Calculated properties

HSE gives a (10-10)-oriented ZnRh4Sc3 surface (R-3m, no. 166) (slab thickness = 6.4 Å) (remark: doubtful: it includes the strain energy of another functional's geometry) a surface energy of 2.0 J/m².

DFT-LDA gives a (10-11)-oriented Nb3N2 surface (R-3c, no. 167) (slab thickness = 8.7 Å) (remark: doubtful: it includes the strain energy of another functional's geometry) a surface energy of 2.9 J/m².

HISS gives a (11-20)-oriented NiCo2Ti2Si4 surface (P-3m1, no. 164) (slab thickness = 5.7 Å) (remark: doubtful: it includes the strain energy of another functional's geometry) a surface energy of 2.0 J/m².

r²SCAN-L gives a (010)-oriented GaCsCl3 surface (P-1, no. 2) (slab thickness = 13.3 Å) (remark: doubtful: it includes the strain energy of another functional's geometry) a surface energy of 0.1 J/m².

r²SCAN+SOC predicts that a (100)-oriented Ga2PtIrBa surface (P4/nmm, no. 129) (slab thickness = 10.9 Å) has a surface energy of 1.1 J/m².

EAM (force field) predicts that the (11-20) surface of CoNiCu2 (P-6m2) (7.4 Å film) has a surface energy of 1.9 J/m².

GGA-PBEsol predicts that a (010)-oriented PtTi surface (Pnma, no. 62) (slab thickness = 8.9 Å) has a surface energy of 2.3 J/m².

WC predicts that the (110) surface of LuAu4 (I4/m) (14.1 Å film) (remark: doubtful: it includes the strain energy of another functional's geometry) has a surface energy of 1.4 J/m².